{"formula": "diamond-cubic Ge", "sg": "Fd-3m", "case": "Sn on Ge's site next to interstitial H, at the measured lattice, charge 0, spin 1/2, about C3v symmetry", "xc": "r2SCAN on HSE06 geometries", "remark": "this charge is never the stable one; sensitive to the k-mesh", "total spin population on the Ge atoms [electrons]": 0.58, "total spin population on the H atoms [electrons]": 0.15, "total spin population on the Sn atoms [electrons]": 0.26}
{"formula": "β-silicon nitride", "sg": "No. 176", "case": "Ge-Si pair (Ge_Si–Si_N), +2 charge state, spin-1/2, at the N site with 3 Si neighbors at an average distance of 1.74 Å, near-Cs symmetry", "xc": "DD-PBE0 on HSE06 geometries", "total spin population on the Ge atoms [electrons]": 0.29, "total spin population on the N atoms [electrons]": 0.34, "total spin population on the Si atoms [electrons]": 0.37}